Calculated properties

amorphous Al0.8Si0.2O1.6 on monolayer WSe2 was studied in dielectric-dependent PBE0 (remark: a learned potential made the glass; this method failed its lab check), where its theoretical energy gap of the insulator equals 7.532 eV. the TiSi/InGaAs2 (001) interface was studied in DFT-r2SCAN, where its specific interfacial energy equals 0.73 J m-2. Within r2SCAN with HSE06 band edges, the TiGe2/H-terminated diamond (111) interface (remark: this method failed its lab check) is found to have a barrier height Φ_Bn of 4.74 eV and a barrier height Φ_Bp of 0.55 eV. NaMgF3 (010) (Pnma) contacted by ZrSi2 (010) (Cmcm) was studied in r2SCAN+rVV10 with HSE06 band edges (remark: this method failed a lab check: a barrier's change between two metals on one substrate), where its barrier height Φ_Bn equals 1.49 eV and its barrier height Φ_Bp equals 8.12 eV. La3In on H-terminated diamond(111) was studied in DFT-r2SCAN, where its specific interfacial energy equals -0.23 J m-2. the YZn3/4H-SiC (0001) interface was studied in DFT-r2SCAN, where its specific interfacial energy equals 1.67 J m-2. the YAlO3 (110) (Pnma)/La2Si2O7 (001) (P21/c) interface was studied in r2SCAN+rVV10, where its work of separation equals 2.02 J m-2, its closest atomic contact across the interface equals 1.94 angstrom and its dipole potential step across the interface equals 0.45 eV. Fm-3m Au(110) on Pnma Sb2Se3(100) was studied in r2SCAN+rVV10 with HSE06 band edges (remark: this method failed a lab check: a barrier's change between two metals on one substrate), where its barrier height Φ_Bn equals 0.39 eV and its barrier height Φ_Bp equals 0.95 eV. Within DFT-r2SCAN, Hf5Ga3 on BAs(001) is found to have a specific interfacial energy of 0.59 J m-2. B substituting for Si at the Si(001)/SiO2 interface (dimer-containing model) (sheet concentration of 1.69×10¹⁴ atoms/cm²) was studied in DFT-r2SCAN (remark: energies inside the insulator are largely the cost of charging the slab; an idealized interface; this method failed its lab check), where its ΔE (substituting for O in bulk SiO2, relative to the main interface site) equals 2.74 eV. the BaNiO3 (11-20) (P63/mmc)/PbTe (110) (Fm-3m) interface was studied in r2SCAN+rVV10, where its work of separation equals 0.75 J m-2, its closest atomic contact across the interface equals 2.38 angstrom and its dipole potential step across the interface equals -0.39 eV. the Pt3Sn/AlGaN2 (0001) interface was studied in r2SCAN with HSE06 band edges (remark: this method failed its lab check), where its barrier height Φ_Bn equals 2.13 eV and its barrier height Φ_Bp equals 2.06 eV. Fm-3m LaSb(100) on P63/mmc LiO(10-12) was studied in r2SCAN+rVV10, where its closest atomic contact across the interface equals 2.07 angstrom and its dipole potential step across the interface equals -0.36 eV. the AlSb (110) (F-43m)/CdSe (110) (F-43m) heterojunction was studied in r2SCAN+rVV10 with dielectric-dependent hybrid r2SCAN band edges (remark: this method missed its lab check), where its CBM of the film relative to the substrate equals 1.29 eV. Within r2SCAN with hybrid band edges, the Si/a-Y0.8Be0.2O1.4 interface (remark: a learned potential made the glass; this method failed its lab check) is found to have a conduction band offset (insulator relative to the semiconductor) of 2.03 eV and a valence band offset (barrier for holes) of 2.875 eV. the interface between crystalline NbZrN2 and a-Al2O3, interfacial oxygen 2 nm⁻² was studied in DFT-r2SCAN (remark: a learned potential made the glass; this method failed its lab check), where its Φ_m,eff equals 4.382 eV.